defect complex of N_O and F near the interface of amorphous HfO2 on amorphous In2O3, 0.6 Å into the a-In2O3 from interface 1 | HISS (remark: one site in one model; its depth differs with its charge; not checked against measurements) | binding energy (positive if bound) relative to a free F atom (charge -1 before and after) 3.74 eV | binding energy (positive if bound) relative to a free F atom (Fermi level at the CBM of amorphous In2O3) 3.74 eV
O dangling bond (backed by one Si) with added F near the interface of SiO2 on Si(001) (model 2), 3.8 Å into the a-SiO2 from interface 2 | HISS (remark: one site in one model; its depth differs with its charge; the site was built around H, so may be tight; a lower structure may be missing; the passivant doesn't stay bonded at the defect; the defect moves or rebonds away from this site; not checked against measurements) | binding energy (positive if bound) relative to a free F atom (charge -1 before and after) 2.71 eV | binding energy (positive if bound) relative to a free F atom (Fermi level at the VBM of Si) 2.71 eV | binding energy (positive if bound) relative to a free F atom (Fermi level at mid-gap of Si) 2.71 eV | binding energy (positive if bound) relative to a free F atom (Fermi level at the CBM of Si) 2.71 eV
In dangling bond (backed by two As and two O) with added F near the interface of Al2O3 on In-terminated InAs(001), 1.0 Å from interface 1 into the InAs, whose upper (001) face is cation-terminated and abuts Al2O3 | HSE06 hybrid DFT (remark: one site in one model; the site was built around H, so may be tight; a lower structure may be missing; the passivant also bonds to other atoms; not checked against measurements) | binding energy (positive if bound) relative to a free F atom (Fermi level at the VBM of InAs) 3.11 eV | binding energy (positive if bound) relative to a free F atom (Fermi level at mid-gap of InAs) 3.24 eV | binding energy (positive if bound) relative to a free F atom (Fermi level at the CBM of InAs) 3.36 eV
arsenic dangling-bond site (2 Ga + 1 In back bonds) with extra F near the interface that Al2O3 forms with the (110) surface of In0.5Ga0.5As, In0.5Ga0.5As side, 0.6 Å from interface 1, i.e. the upper (110) face of In0.5Ga0.5As meeting Al2O3 | HSE06 hybrid DFT (remark: one site in one model; the defect moves or rebonds away from this site; the site was built around H, so may be tight; a lower structure may be missing; the passivant doesn't stay bonded at the defect; its depth differs with its charge; not checked against measurements) | binding energy (positive if bound) relative to a free F atom (charge -1 before and after) 4.41 eV | binding energy (positive if bound) relative to a free F atom (Fermi level at mid-gap of In0.5Ga0.5As) 4.73 eV | binding energy (positive if bound) relative to a free F atom (Fermi level at the CBM of In0.5Ga0.5As) 4.99 eV